Zr2Pt intermetallic (I4/mcm), (310) facet / r2SCAN / work function φ 3.78 eV
USn2 intermetallic (Cmmm), (131) facet / r2SCAN / work function φ 3.78 eV